Simulation summary

With PBE+D2, we obtain for Ca2H2ClBr (space group P4mm) (-3% biaxial strain in the (001) plane, other dimensions held) a computed smallest direct gap of 3.887 eV.